formula	space group	system	method	remark	result	experiment
Si₃C	P-4m2	neutral silicon monovacancy (next to 4 Si), supercell size: 32 atoms	PBE	-	mean outward displacement of first-shell atoms from the defect site -0.238 Å; max. displacement of host atoms 0.430 Å	-
ZrV₂N₃(10-10) surface	P-3m1	film thickness 10.5 Å	PBEsol	-	E_vac − EF 4.35 eV	-
InGaAl₂P₃N	Pm	-	PBE	-	E_form -0.41 eV per atom	-
Fe₅Co₂Ni₃	P2/m	-	PBE	-	electronic DOS in a window of about ±0.4 eV centered on the Fermi energy 1.021 states/eV per atom; DOS spin polarization near EF -22.15 %; maximum site-projected spin moment 2.511 Bohr magnetons	-
PtTe(10-11) surface	R-3m	film thickness 6.8 Å	MACE-MPA-0 (machine-learned potential)	-	surface energy 0.46 J/m^2	-
Pd₄Se(001) surface	P-42₁c	film thickness 5.6 Å	LDA	doubtful: it includes the strain energy of another functional's geometry	surface energy 1.50 J/m^2	-
TiO2	I4/m	Nb substituting for Ti, 1 in 12	revPBE	-	calculated largest spacing between adjacent energy levels near the Fermi level 1.597 eV; calculated energy separation between the highest filled and lowest empty states 0.000 eV	TiO2 (TiO2(B)): band gap = 3.0 eV (n-type)
CsCl-type LiHg	Pm-3m	(110) surface, 6.9 Å film	PBEsol	doubtful	E_vac − EF 3.79 eV	-
RuRh(11-20) surface	R-3m	film thickness 4.0 Å	r2SCAN	doubtful: it includes the strain energy of another functional's geometry	surface energy 2.77 J/m^2	-
MgZnHgTe3	Imm2	(100) surface, 4.5 Å film	PBEsol	-	IP 5.29 eV	-
GaAl₄P₅	Cm	cadmium-for-aluminum substitution (site 1 of 4), 1 out of 12	vdW-DF-cx	doubtful: it includes the strain energy of another functional's geometry	substitutional energy 2.10 eV	-
CaPbTi₂O₅S	Amm2	-	SevenNet-0 (machine-learned potential)	doubtful: the cell and its end members may not have kept one structure	E_mix (ref. Pb₂Ti₂O₅S and Ca₂Ti₂O₅S, both Amm2) 8.219 meV/atom	-